Calculated properties

formula & symmetry & system & functional & remark & result \\
\hline
the reaction SiI3OCH(CH3)2* → SiI2OCH(CH3)2* + I* on Si-terminated C54-TiSi2(111) & - & - & rev-vdW-DF2 & not checked against measurements & reaction energy (each species adsorbed separately) -1.26 eV \\
gas-phase reaction [La(OtBu)3]2 → 2 La(OtBu)3 & - & - & a collision-limit estimate on PBE0-D3(BJ) & not checked against measurements & log10 of an upper bound on the high-pressure rate constant in s⁻¹ (200 °C) -5.5; log10 of an upper bound on the high-pressure rate constant in s⁻¹ (300 °C) -1.0; log10 of an upper bound on the high-pressure rate constant in s⁻¹ (400 °C) 2.2 \\
InAl₇N₈ & Cm & substitutional C impurity at the In site, an ordered alloy & DFT-HSE06 & a charge may not be stable; this method missed its lab check on levels & emission width at 300 K (hole capture at charge 0) 0.78 eV \\
rutile SnO₂ & P4₂/mnm & O interstitial, in its lowest form at each charge & DFT-r2SCAN & the supercell may bias an open shell's anisotropy; not checked against measurements & slope of the formation energy with tensile biaxial strain in the (001) plane (charge +1, Fermi level at the valence band top) -111 meV/%; slope of the formation energy with tensile strain under uniaxial stress along [100] (charge +1, Fermi level at the valence band top, minimum over orientations) -24 meV/%; slope of the formation energy with tensile strain under uniaxial stress along [100] (charge +1, Fermi level at the valence band top, maximum over orientations) -20 meV/% \\